Simulation summary

Pca2_1 HfO$_2$ (011) slab in vacuum (8 cation layers), polar axis along c, clean surfaces, labeled by the as-cut polarization
functional: r²SCAN+rVV10
remark: this method missed its lab check; the film left that phase as it relaxed, and what it became depends on the search
(d_1,2 − d$_{bulk}$)/d$_{bulk}$ for cation planes numbered from the +P face: -36.7 %
(d_2,3 − d$_{bulk}$)/d$_{bulk}$ for cation planes numbered from the +P face: 40.8 %
(d_3,4 − d$_{bulk}$)/d$_{bulk}$ for cation planes numbered from the +P face: -29.2 %
(d_4,5 − d$_{bulk}$)/d$_{bulk}$ for cation planes numbered from the +P face: 36.0 %
(d_5,6 − d$_{bulk}$)/d$_{bulk}$ for cation planes numbered from the +P face: -29.2 %
(d_6,7 − d$_{bulk}$)/d$_{bulk}$ for cation planes numbered from the +P face: 40.8 %